Computed values

When amorphous indium gallium zinc oxide (In:Ga:Zn = 3:1:1 in atomic ratio) with interstitial hydrogen (168-atom sample no. 4, Fermi level at the conduction band minimum, against ½H2) is calculated with HISS (remark: a learned potential made the glass; not checked against measurements; includes a lasting rearrangement of the glass), the formation energy of a hydroxyl with two nearby trapped electrons at the most stable site in charge state -1 is 0.70 eV.
We ran HISS on interstitial hydrogen in amorphous InGaZnO4 quenched at 270 K/ps (168-atom sample no. 6, Fermi level at the conduction band minimum, against ½H2) (remark: a learned potential made the glass; not checked against measurements) and found that its min. E_f over sites (charge state +1) is -0.94 eV and its defect formation energy at the lowest-energy site (q = -1, only the hydride counted for q = -1) is 0.26 eV.
When V_O defect in amorphous In-Zn oxide, In/Zn = 1/3 (153-atom sample no. 1, Fermi level at the conduction band minimum, against ½O2) is calculated with HISS (remark: a learned potential made the glass; not checked against measurements), the min. E_f over sites (charge state +2) is 3.01 eV and the min. E_f over sites (charge state 0) is 2.76 eV.
We ran HSE06 (relaxed in HSE06) on V_O defect in amorphous In-Ga oxide, In/Ga = 1/2 (180-atom sample no. 4, Fermi level at the conduction band minimum, against ½O2) (remark: a learned potential made the glass; not checked against measurements) and found that its min. E_f over sites (charge state 0) is 2.72 eV.
When V_O defect in amorphous In2O3 (180-atom sample no. 7, Fermi level at the conduction band minimum, against ½O2) is calculated with HSE06 (relaxed in HSE06) (remark: a learned potential made the glass; not checked against measurements), the min. E_f over sites (charge state +2) is 1.16 eV and the min. E_f over sites (charge state 0) is 1.84 eV.
We ran DD-PBE0 on O vacancy in amorphous In–Ga–Zn–O with a cation ratio In:Ga:Zn of 3:1:2 (168-atom sample no. 1, Fermi level at the conduction band minimum, against ½O2) (remark: a learned potential made the glass; not checked against measurements) and found that its min. E_f over sites (charge state 0) is 2.48 eV.
When amorphous indium gallium zinc oxide (In:Ga:Zn = 2:1:3 in atomic ratio) with interstitial hydrogen (162-atom sample no. 1, Fermi level at the conduction band minimum, against ½H2) is calculated with DD-PBE0 (remark: a learned potential made the glass; not checked against measurements), the min. E_f over sites (charge state +1) is -1.06 eV and the defect formation energy at the lowest-energy site (q = -1, only the hydride counted for q = -1) is 0.39 eV.
We ran HSE06 (relaxed in HSE06) on O vacancy in amorphous In–Ga–Zn–O with a cation ratio In:Ga:Zn of 5:1:6 (162-atom sample no. 2, Fermi level at the conduction band minimum, against ½O2) (remark: a learned potential made the glass; not checked against measurements) and found that its min. E_f over sites (charge state 0) is 2.18 eV.
We ran HSE06 hybrid DFT on interstitial H in non-crystalline In-Zn oxide of metal ratio In:Zn = 2:1 (168-atom sample no. 4, Fermi level at the conduction band minimum, against ½H2) (remark: a learned potential made the glass; not checked against measurements) and found that its min. E_f over sites (charge state +1) is -1.66 eV, its defect formation energy at the lowest-energy site (q = -1, only the hydride counted for q = -1) is 0.68 eV and its formation energy of a hydroxyl with two nearby trapped electrons at the most stable site in charge state -1 is 0.23 eV.
When amorphous indium gallium zinc oxide (In:Ga:Zn = 4:1:1 in atomic ratio) with interstitial hydrogen (174-atom sample no. 6, Fermi level at the conduction band minimum, against ½H2) is calculated with r2SCAN meta-GGA (remark: a learned potential made the glass; not checked against measurements; the trap may ionise in a larger cell; includes a lasting rearrangement of the glass), the formation energy of a hydroxyl with two nearby trapped electrons at the most stable site in charge state -1 is -0.29 eV.
When interstitial H in amorphous In-Ga-Zn oxide (In:Ga:Zn = 1:4:1) (174-atom sample no. 6, Fermi level at the conduction band minimum, against ½H2) is calculated with HSE06 hybrid DFT (remark: a learned potential made the glass; not checked against measurements; includes a lasting rearrangement of the glass), the formation energy of a hydroxyl with two nearby trapped electrons at the most stable site in charge state -1 is -0.51 eV.
When interstitial H in amorphous In-Zn oxide (In:Zn = 1:1) (162-atom sample no. 5, Fermi level at the conduction band minimum, against ½H2) is calculated with HSE06 hybrid DFT (remark: a learned potential made the glass; not checked against measurements; the trap may ionise in a larger cell), the formation energy of a hydroxyl with two nearby trapped electrons at the most stable site in charge state -1 is 0.39 eV.
When interstitial H in amorphous In-Ga-Zn oxide (In:Ga:Zn = 3:2:1) (174-atom sample no. 4, Fermi level at the conduction band minimum, against ½H2) is calculated with DD-PBE0 (remark: a learned potential made the glass; not checked against measurements), the min. E_f over sites (charge state +1) is -0.95 eV, the defect formation energy at the lowest-energy site (q = -1, only the hydride counted for q = -1) is 0.42 eV and the formation energy of a hydroxyl with two nearby trapped electrons at the most stable site in charge state -1 is -0.12 eV.
When amorphous indium gallium zinc oxide (In:Ga:Zn = 1:1:2 in atomic ratio) with interstitial hydrogen (162-atom sample no. 7, Fermi level at the conduction band minimum, against ½H2) is calculated with HISS (remark: a learned potential made the glass; not checked against measurements), the defect formation energy at the lowest-energy site (q = -1, only the hydride counted for q = -1) is 0.13 eV.
When interstitial H in non-crystalline Ga-Zn oxide of metal ratio Ga:Zn = 1:2 (156-atom sample no. 7, Fermi level at the conduction band minimum, against ½H2) is calculated with HSE06 (relaxed in HSE06) (remark: a learned potential made the glass; not checked against measurements), the min. E_f over sites (charge state +1) is -0.90 eV and the defect formation energy at the lowest-energy site (q = -1, only the hydride counted for q = -1) is 0.05 eV.
We ran HSE06 hybrid DFT on O vacancy in amorphous In–Ga–Zn–O with a cation ratio In:Ga:Zn of 2:3:1 (174-atom sample no. 6, Fermi level at the conduction band minimum, against ½O2) (remark: a learned potential made the glass; not checked against measurements) and found that its min. E_f over sites (charge state +2) is 2.14 eV and its min. E_f over sites (charge state 0) is 2.49 eV.
When amorphous indium gallium zinc oxide (In:Ga:Zn = 1:3:2 in atomic ratio) with interstitial hydrogen (168-atom sample no. 7, Fermi level at the conduction band minimum, against ½H2) is calculated with HSE06 hybrid DFT (remark: a learned potential made the glass; not checked against measurements), the min. E_f over sites (charge state +1) is -0.49 eV, the defect formation energy at the lowest-energy site (q = -1, only the hydride counted for q = -1) is 0.30 eV and the formation energy of a hydroxyl with two nearby trapped electrons at the most stable site in charge state -1 is -0.19 eV.
We ran r2SCAN meta-GGA on amorphous indium gallium tin oxide (In:Ga:Sn = 4:1:1 in atomic ratio) with interstitial hydrogen (155-atom sample no. 1, Fermi level at the conduction band minimum, against ½H2) (remark: a learned potential made the glass; not checked against measurements) and found that its min. E_f over sites (charge state +1) is -1.63 eV and its defect formation energy at the lowest-energy site (q = -1, only the hydride counted for q = -1) is 1.22 eV.
We ran DD-PBE0 on amorphous indium gallium zinc oxide (In:Ga:Zn = 2:1:1 in atomic ratio) with interstitial hydrogen (171-atom sample no. 4, Fermi level at the conduction band minimum, against ½H2) (remark: a learned potential made the glass; not checked against measurements) and found that its min. E_f over sites (charge state +1) is -0.83 eV and its defect formation energy at the lowest-energy site (q = -1, only the hydride counted for q = -1) is 0.25 eV.
When an O vacancy in amorphous Ga-Zn oxide (Ga:Zn = 1:1) (162-atom sample no. 7, Fermi level at the conduction band minimum, against ½O2) is calculated with HISS (remark: a learned potential made the glass; not checked against measurements), the min. E_f over sites (charge state +2) is 4.14 eV and the min. E_f over sites (charge state 0) is 3.45 eV.
We ran HISS on interstitial H in amorphous In-Ga-Zn oxide (In:Ga:Zn = 10:1:1) (177-atom sample no. 7, Fermi level at the conduction band minimum, against ½H2) (remark: a learned potential made the glass; not checked against measurements; includes a lasting rearrangement of the glass) and found that its formation energy of a hydroxyl with two nearby trapped electrons at the most stable site in charge state -1 is -0.53 eV.
When V_O defect in amorphous Ga-Zn oxide, Ga/Zn = 2/1 (168-atom sample no. 6, Fermi level at the conduction band minimum, against ½O2) is calculated with HSE06 (relaxed in HSE06) (remark: a learned potential made the glass; not checked against measurements; corrected for the glass's own relaxation), the min. E_f over sites (charge state 0) is 2.54 eV.
When interstitial H in amorphous In-Ga-Zn oxide (In:Ga:Zn = 1:3:6) (mean over samples, Fermi level at the conduction band minimum, against ½H2) is calculated with r2SCAN meta-GGA (remark: a learned potential made the glass; not checked against measurements), the min. E_f over sites (charge state +1) is -0.95 eV and the defect formation energy at the lowest-energy site (q = -1, only the hydride counted for q = -1) is 0.47 eV.
When V_O defect in amorphous In-Ga oxide, In/Ga = 3/1 (180-atom sample no. 1, Fermi level at the conduction band minimum, against ½O2) is calculated with r2SCAN meta-GGA (remark: a learned potential made the glass; not checked against measurements), the min. E_f over sites (charge state +2) is 1.33 eV.
When O vacancy in amorphous In–Ga–Zn–O with a cation ratio In:Ga:Zn of 1:2:1 (171-atom sample no. 5, Fermi level at the conduction band minimum, against ½O2) is calculated with DD-PBE0 (remark: a learned potential made the glass; not checked against measurements; corrected for the glass's own relaxation), the min. E_f over sites (charge state +2) is 3.81 eV and the min. E_f over sites (charge state 0) is 2.37 eV.
When interstitial H in amorphous In-Ga-Zn oxide (In:Ga:Zn = 1:1:4) (156-atom sample no. 2, Fermi level at the conduction band minimum, against ½H2) is calculated with r2SCAN meta-GGA (remark: a learned potential made the glass; not checked against measurements), the min. E_f over sites (charge state +1) is -1.34 eV and the defect formation energy at the lowest-energy site (q = -1, only the hydride counted for q = -1) is 0.92 eV.
When V_O defect in amorphous In-Zn oxide, In/Zn = 1/5 (150-atom sample no. 3, Fermi level at the conduction band minimum, against ½O2) is calculated with HSE06 hybrid DFT (remark: a learned potential made the glass; not checked against measurements), the min. E_f over sites (charge state 0) is 2.66 eV.
We ran HISS on interstitial H in non-crystalline In-Zn oxide of metal ratio In:Zn = 1:2 (156-atom sample no. 3, Fermi level at the conduction band minimum, against ½H2) (remark: a learned potential made the glass; not checked against measurements) and found that its min. E_f over sites (charge state +1) is -1.09 eV and its defect formation energy at the lowest-energy site (q = -1, only the hydride counted for q = -1) is 0.33 eV.
We ran r2SCAN meta-GGA on V_O defect in amorphous In-Zn oxide, In/Zn = 5/1 (174-atom sample no. 5, Fermi level at the conduction band minimum, against ½O2) (remark: a learned potential made the glass; not checked against measurements; the neutral vacancy may ionise in a larger cell) and found that its min. E_f over sites (charge state 0) is 2.37 eV.
When interstitial H in non-crystalline In-Ga oxide of metal ratio In:Ga = 1:5 (180-atom sample no. 7, Fermi level at the conduction band minimum, against ½H2) is calculated with DD-PBE0 (remark: a learned potential made the glass; not checked against measurements; includes a lasting rearrangement of the glass), the formation energy of a hydroxyl with two nearby trapped electrons at the most stable site in charge state -1 is -0.25 eV.
When V_O defect in amorphous Ga-Zn oxide, Ga/Zn = 1/5 (150-atom sample no. 2, Fermi level at the conduction band minimum, against ½O2) is calculated with DD-PBE0 (remark: a learned potential made the glass; not checked against measurements), the min. E_f over sites (charge state +2) is 3.68 eV.
We ran HSE06 hybrid DFT on an O vacancy in amorphous Ga2O3 (180-atom sample no. 2, Fermi level at the conduction band minimum, against ½O2) (remark: a learned potential made the glass; not checked against measurements) and found that its min. E_f over sites (charge state +2) is 3.34 eV and its min. E_f over sites (charge state 0) is 2.77 eV.